r²SCAN, with faces that a learned potential relaxed and DFT didn't predicts that Sc4S3 (Cmmm) has a 5 nm particle formation energy from slabs optimized with a machine learning potential rather than DFT of -1.645 eV/atom.